Simulation summary

With r²SCAN, we obtain for Ti$_2$ON$_2$ [P1, triclinic] a stiffness coefficient c$_{45}$ of 3.1 GPa, a stiffness coefficient c$_{46}$ of -1.2 GPa and a stiffness coefficient c$_{56}$ of -0.9 GPa.
With r²SCAN, we obtain for BaLa2Ni [R3m] (remark: elastically unstable) a stiffness coefficient c$_{11}$ of 23.0 GPa, a stiffness coefficient c$_{12}$ of 28.6 GPa, a stiffness coefficient c$_{13}$ of 12.3 GPa, a stiffness coefficient c$_{33}$ of 26.2 GPa, a stiffness coefficient c$_{44}$ of 6.0 GPa and a stiffness coefficient c$_{14}$ of 0.5 GPa.
With r²SCAN, we obtain for chromium nitride (Cr$_3$N) [C222$_1$, orthorhombic] a stiffness coefficient c$_{11}$ of 236 GPa, a stiffness coefficient c$_{12}$ of 35.9 GPa, a stiffness coefficient c$_{13}$ of 99.3 GPa, a stiffness coefficient c$_{22}$ of 335 GPa, a stiffness coefficient c$_{23}$ of 15.2 GPa and a stiffness coefficient c$_{33}$ of 249 GPa.
With r²SCAN+rVV10, we obtain for TlPrP$_2$S$_7$ [P2$_1$/c, monoclinic] a stiffness coefficient c$_{46}$ of 2.1 GPa.
With r²SCAN+rVV10, we obtain for rhodium vanadium telluride (RhVTe$_4$) [Cm, monoclinic] a stiffness coefficient c$_{44}$ of 22.0 GPa, a stiffness coefficient c$_{55}$ of 13.4 GPa, a stiffness coefficient c$_{66}$ of 25.4 GPa, a stiffness coefficient c$_{15}$ of -3.5 GPa, a stiffness coefficient c$_{25}$ of -4.3 GPa and a stiffness coefficient c$_{35}$ of -15.7 GPa.
With r²SCAN, we obtain for PdPt$_6$Al intermetallic [P4/mmm, tetragonal] a stiffness coefficient c$_{11}$ of 308 GPa, a stiffness coefficient c$_{12}$ of 223 GPa, a stiffness coefficient c$_{13}$ of 210 GPa, a stiffness coefficient c$_{33}$ of 331 GPa, a stiffness coefficient c$_{44}$ of 85.4 GPa and a stiffness coefficient c$_{66}$ of 102 GPa.
Calculations on Co$_2$P$_2$O$_7$·2H$_2$O [P2$_1$/c, monoclinic] with r²SCAN+U yield a stiffness coefficient c$_{11}$ of 170 GPa, a stiffness coefficient c$_{12}$ of 45.2 GPa, a stiffness coefficient c$_{13}$ of 45.1 GPa, a stiffness coefficient c$_{22}$ of 99.7 GPa, a stiffness coefficient c$_{23}$ of 50.3 GPa and a stiffness coefficient c$_{33}$ of 129 GPa.
With r²SCAN, we obtain for Mg2IrSb [P63/mmc] a stiffness coefficient c$_{11}$ of 196 GPa, a stiffness coefficient c$_{12}$ of 143 GPa, a stiffness coefficient c$_{13}$ of 31.9 GPa, a stiffness coefficient c$_{33}$ of 174 GPa and a stiffness coefficient c$_{44}$ of 46.1 GPa.
With r²SCAN+U, we obtain for ZnVO(SeO3)2 [P21/c] a stiffness coefficient c$_{46}$ of 7.1 GPa.
With r²SCAN, we obtain for YV2Ga4 [I4/mmm] a stiffness coefficient c$_{11}$ of 203 GPa, a stiffness coefficient c$_{12}$ of 85.0 GPa, a stiffness coefficient c$_{13}$ of 39.6 GPa, a stiffness coefficient c$_{33}$ of 187 GPa, a stiffness coefficient c$_{44}$ of 61.5 GPa and a stiffness coefficient c$_{66}$ of 99.7 GPa.
With r²SCAN, we obtain for Cs$_2$GaH$_3$P$_4$O$_{14}$ [P2$_1$/c, monoclinic] a stiffness coefficient c$_{11}$ of 69.5 GPa, a stiffness coefficient c$_{12}$ of 16.1 GPa, a stiffness coefficient c$_{13}$ of 15.2 GPa, a stiffness coefficient c$_{22}$ of 61.6 GPa, a stiffness coefficient c$_{23}$ of 25.4 GPa and a stiffness coefficient c$_{33}$ of 38.2 GPa.
With r²SCAN, we obtain for bismuth copper sulfide (Bi$_5$Cu$_4$S$_{10}$) [C2/m, monoclinic] a stiffness coefficient c$_{11}$ of 71.1 GPa, a stiffness coefficient c$_{12}$ of 31.1 GPa, a stiffness coefficient c$_{13}$ of 28.4 GPa, a stiffness coefficient c$_{22}$ of 109 GPa, a stiffness coefficient c$_{23}$ of 39.2 GPa and a stiffness coefficient c$_{33}$ of 80.8 GPa.
With r²SCAN, we obtain for Y$_2$O$_2$(O$_2$) [C2/m, monoclinic] a stiffness coefficient c$_{44}$ of 82.3 GPa, a stiffness coefficient c$_{55}$ of 89.1 GPa, a stiffness coefficient c$_{66}$ of 77.9 GPa, a stiffness coefficient c$_{15}$ of -55.6 GPa, a stiffness coefficient c$_{25}$ of 20.2 GPa and a stiffness coefficient c$_{35}$ of 12.0 GPa.
Calculations on KMo2SbO8 [P-1] with r²SCAN yield a stiffness coefficient c$_{11}$ of 97.8 GPa, a stiffness coefficient c$_{12}$ of 19.0 GPa, a stiffness coefficient c$_{13}$ of 31.1 GPa, a stiffness coefficient c$_{22}$ of 22.2 GPa, a stiffness coefficient c$_{23}$ of 16.8 GPa and a stiffness coefficient c$_{33}$ of 72.1 GPa.
With r²SCAN+U, we obtain for potassium vanadium fluoride (K$_5$V$_3$F$_{14}$) [Cccm, orthorhombic] a stiffness coefficient c$_{44}$ of 19.3 GPa, a stiffness coefficient c$_{55}$ of 18.2 GPa and a stiffness coefficient c$_{66}$ of 31.6 GPa.
With r²SCAN, we obtain for BaLa$_5$Zn$_6$ intermetallic [Cmmm, orthorhombic] a stiffness coefficient c$_{44}$ of 29.9 GPa, a stiffness coefficient c$_{55}$ of 32.4 GPa and a stiffness coefficient c$_{66}$ of 17.2 GPa.